According to DD-r2SCAN, a vacancy of Si next to interstitial H in alpha-quartz SiO2 [P3221] (net spin 2 μB at charge +1 and 1 μB at charge 0) (remark: one vibration describes it poorly; such values missed their lab check) has a mean number of phonons emitted (Huang–Rhys factor) on relaxing in charge state +1 from the charge 0 geometry of 49, a ħω_eff, charge state q = +1, along the +1/0 configuration coordinate of 56 meV, a mean number of phonons emitted (Huang–Rhys factor) on relaxing in charge state 0 from the charge +1 geometry of 67, a ħω_eff, charge state q = 0, along the +1/0 configuration coordinate of 65 meV, a luminescence band width at 0 K for capture of an electron by the defect with charge +1 of 0.52 eV and a photoluminescence linewidth at 0 K for recombination of a valence-band hole with the defect in charge state 0 of 0.63 eV.